Calculations on a pair made of a Sc-for-Si substitution and a Mg-for-Si substitution in 4H-carborundum (4H polytype, q = -1, S = 1, h and k sites of the Si sublattice, near-C1 symmetry) with HSE06 (remark: the ground state is unsure) yield a sum of C atomic spin populations of 1.79 electrons, a sum of Mg atomic spin populations of 0.07 electrons, a sum of Sc atomic spin populations of 0.08 electrons and a sum of Si atomic spin populations of 0.05 electrons.

With r2SCAN, we obtain for rutile GeO₂ (P42/mnm) with Si at 6.25% of the Ge positions and a dopant density of 2.2 × 10²¹ /cm³ (periodic neutral impurities, r2SCAN lattice of the undoped host, spin-orbit coupling neglected) (remark: not checked against measurements) an impurity scattering potential for electrons (rms matrix element times cell volume) at q = 0.90 Å⁻¹ and 1.89 eV from the conduction band edge of 37 eV Å³.